First-principles data

Q: What does r²SCAN give for P substituting for S in Y8CTe3S3 (space group R-3m) (1 in 6)?
A: The DOS within ~0.4 eV of E_F is 0.447 states/eV per atom.

Q: What does MS1 give for Nb substituting for Ti in delta′-Ti2N (space group I41/amd) (2.78% Nb)?
A: The DOS within ~0.4 eV of E_F is 0.454 states/eV per atom.

Q: What does TM give for infinite-layer SrCuO2?
A: The DOS within ~0.4 eV of E_F is 0.187 states/eV per atom.

Q: What does HSE06+D3(BJ) give for niobium at the tantalum position (Nb_Ta) (site 2 of 2) in Ta2WMoSe8 (space group P3m1, no. 156) (site fraction 1/6)?
A: The DOS within ~0.4 eV of E_F is 0.309 states/eV per atom.

Task: estimate the optB88-vdW result for Hf6Zr2CN7 (space group Pmmm, no. 47).
Answer: DOS within ~0.4 eV of E_F 0.281 states/eV per atom

Task: estimate the vdW-DF-cx result for bromine at the sulfur position (Br_S) in 2H-niobium disulfide (6.25% Br substitution) (remark: doubtful: the cells may differ in a second way, such as a distortion that only some of them made, so their differences needn't come from the stated change).
Answer: DOS within ~0.4 eV of E_F 0.587 states/eV per atom

Q: What does BEEF-vdW give for TiNb5C2N4 (space group P1, no. 1)?
A: The DOS within ~0.4 eV of E_F is 0.411 states/eV per atom.

Task: estimate the r²SCAN result for Ta2NbGaN (space group Cmc21, no. 36).
Answer: DOS within ~0.4 eV of E_F 0.404 states/eV per atom, Voigt–Reuss–Hill shear modulus 106.2 GPa, modulus of elasticity (Hill average) 277.1 GPa, enthalpy of mixing ΔH_mix from the Cmcm end members Ta3GaN and Nb3GaN -5.532 meV per atom, Poisson's ratio from the Hill-averaged bulk and shear moduli 0.305 and longitudinal sound speed in the polycrystalline material 5.507 km/s

Q: What does MS-PBEl give for tellurium at the phosphorus position (Te_P) in SrAuP (space group Pmmm, no. 47) (12.5% Te substitution)?
A: The DOS within ~0.4 eV of E_F is 0.213 states/eV per atom.

Task: estimate the HSE06 result for a neutral Ge-on-Ir antisite (site 3 of 3) in Sr2Ir4GeSb3 (space group P-4m2) (30-atom cell).
Answer: DOS within ~0.4 eV of E_F 0.377 states/eV per atom

Q: What does HSE06 give for platinum at the gold position (Pt_Au) (8-fold site) in Mg4Au3Bi (space group R-3m, no. 166) (16.7% Pt substitution)?
A: The DOS within ~0.4 eV of E_F is 0.258 states/eV per atom.

Task: estimate the OFR2 result for MoPt3 (space group P63/mmc, no. 194).
Answer: DOS within ~0.4 eV of E_F 0.790 states/eV per atom

Task: estimate the WC result for HfMnPd6 (space group P63/mmc).
Answer: DOS within ~0.4 eV of E_F 0.658 states/eV per atom, spin polarization near E_F 11.93 % and largest single-site spin moment (m_max) 3.790 μB

Task: estimate the rev-vdW-DF2 result for rock-salt niobium monocarbide.
Answer: DOS within ~0.4 eV of E_F 0.370 states/eV per atom

Q: What does r²SCAN give for bismuth at the niobium position (Bi_Nb) (site 1 of 2) in Nb2WMoSe8 (space group P3m1, no. 156) (site fraction 1/8)?
A: The DOS within ~0.4 eV of E_F is 0.308 states/eV per atom.

Q: What does r²SCAN+rVV10 give for a neutral copper-site vacancy (V_Cu) in Sr3Au4Cu2 (space group C2/m, no. 12) (27 atoms per supercell)?
A: The DOS within ~0.4 eV of E_F is 0.369 states/eV per atom.

Q: What does PBEsol+SOC give for Au substituting for Ag in Hf4CoAg (space group P4/mmm) (1 in 4)?
A: The DOS within ~0.4 eV of E_F is 0.734 states/eV per atom, the net spin magnetic moment per cell is 1.98 μB, the largest single-site spin moment (m_max) is 0.641 μB and the maximum absolute site-resolved orbital moment m_orb is 0.045 μB.

Q: What does optB88-vdW give for Sn substituting for Sb in Nb2CSb (space group R-3m) (1 in 13)?
A: The DOS within ~0.4 eV of E_F is 0.657 states/eV per atom.

Q: What does r²SCAN give for PdCoNiSn4 (space group P1, no. 1)?
A: The DOS within ~0.4 eV of E_F is 0.495 states/eV per atom and the enthalpy of mixing ΔH_mix from the C2/m end members PdNi2Sn4 and PdCo2Sn4 is -0.864 meV per atom.

Task: estimate the r²SCAN result for arsenic at the platinum position (As_Pt) in L12 TiPt3 (site fraction 1/24).
Answer: DOS within ~0.4 eV of E_F 0.803 states/eV per atom

Q: What does HSE06 give for a neutral strontium-site vacancy (V_Sr) in SrHgSn (space group Cmc21, no. 36) (24 atoms per supercell)?
A: The DOS within ~0.4 eV of E_F is 0.245 states/eV per atom.

Q: What does HSE06 give for nickel at the cobalt position (Ni_Co) in Mg2Co3Ga (space group R-3m, no. 166) (site fraction 1/12)?
A: The DOS within ~0.4 eV of E_F is 0.269 states/eV per atom, the spin polarization near E_F is -2.37 %, the net spin magnetic moment per cell is 18.14 μB and the largest single-site spin moment (m_max) is 1.879 μB.

Q: What does BLYP give for SrCa2Zn9 (space group C2/m)?
A: The DOS within ~0.4 eV of E_F is 0.430 states/eV per atom.

Q: What does r²SCAN give for a neutral native titanium interstitial (Ti_i) in ordered Sc7Hf0.5Ti0.5 (space group Amm2, no. 38) (32 atoms per supercell)?
A: The DOS within ~0.4 eV of E_F is 1.396 states/eV per atom.